Task: estimate the DFT (r2SCAN) result for a neutral Sc-on-Au antisite in ScPdAuAg (I-4m2) (32-atom cell).
Answer: mean density of states in a window of roughly ±0.4 eV centred on EF 0.440 states/eV per atom

Task: estimate the HLE17 result for a Na-for-Ti substitution in TiPd2 (#139) (1 out of 9).
Answer: mean density of states in a window of roughly ±0.4 eV centred on EF 0.713 states/eV per atom

Task: estimate the DFT (r2SCAN) result for Mg4LaZn8 (#12).
Answer: mean density of states in a window of roughly ±0.4 eV centred on EF 0.275 states/eV per atom

Task: estimate the r2SCAN-L result for a neutral Pt vacancy in Pt2GeSn (Pmmn) (32-atom cell).
Answer: mean density of states in a window of roughly ±0.4 eV centred on EF 0.399 states/eV per atom

Task: estimate the r2SCAN+SOC result for Sr2IrRh4Sb3 (#115).
Answer: mean density of states in a window of roughly ±0.4 eV centred on EF 0.661 states/eV per atom

Q: What does vdW-DF2 give for neutral antisite Ti on the Pt sublattice (next to 6 Ni, 2 Pt and 4 Ti) in Ti2Pt3Ni3 (#47) (cell size N_atoms = 32)?
A: The mean density of states in a window of roughly ±0.4 eV centred on EF is 0.615 states/eV per atom, the spin polarization around the Fermi energy is 0.72 %, the cell spin magnetic moment is 0.903 μB and the maximum local spin moment is 0.369 μB.

Q: What does HSEsol give for a Cl-for-O substitution (site 3 of 3) in CuInO3 (#160) (1 out of 21)?
A: The mean density of states in a window of roughly ±0.4 eV centred on EF is 0.106 states/eV per atom.

Task: estimate the DFT (PBEsol) result for Ni2GaP (#14).
Answer: mean density of states in a window of roughly ±0.4 eV centred on EF 0.327 states/eV per atom, G_Hill 63.40 GPa, isotropic Young's modulus in the Voigt–Reuss–Hill (VRH) scheme 168.3 GPa, Poisson's ratio νH in the Hill approximation 0.327, polycrystalline longitudinal sound velocity 5.774 km s⁻¹ and transverse wave speed cT in a polycrystalline solid 2.927 km s⁻¹

Q: What does DFT (r2SCAN) give for Ir2Ni4In2C (#123) (remark: doubtful: the average over energy may be far from the value at the Fermi level itself, and can even change the other way)?
A: The mean density of states in a window of roughly ±0.4 eV centred on EF is 0.478 states/eV per atom.

Task: estimate the hybrid DFT (HSE06) result for a neutral N interstitial in Zr4InGeN2 (P-6m2) (32-atom cell).
Answer: mean density of states in a window of roughly ±0.4 eV centred on EF 0.341 states/eV per atom

Task: estimate the DFT (PBEsol) result for BaCuAs (P-6m2).
Answer: mean density of states in a window of roughly ±0.4 eV centred on EF 0.390 states/eV per atom, G_Hill 37.40 GPa, isotropic Young's modulus in the Voigt–Reuss–Hill (VRH) scheme 92.75 GPa, c11 123.8 GPa, c12 39.78 GPa and c13 28.17 GPa

Task: estimate the r2SCAN-L result for Au (#229).
Answer: mean density of states in a window of roughly ±0.4 eV centred on EF 0.283 states/eV per atom

Task: estimate the DFT (r2SCAN) result for a Hf-for-La substitution in La2Ru3Ni (#166) (1 out of 8).
Answer: mean density of states in a window of roughly ±0.4 eV centred on EF 0.865 states/eV per atom

Q: What does HSE03 give for BaMgAu2Ga (#119)?
A: The mean density of states in a window of roughly ±0.4 eV centred on EF is 0.467 states/eV per atom.

Q: What does HISS give for a neutral Ni-on-Cu antisite (site 2 of 2) in Sc4NiCu3 (P4/mmm) (32-atom cell)?
A: The mean density of states in a window of roughly ±0.4 eV centred on EF is 0.535 states/eV per atom.

Q: What does mBEEF give for Hf4TaSSe9 (P1)?
A: The mean density of states in a window of roughly ±0.4 eV centred on EF is 0.254 states/eV per atom.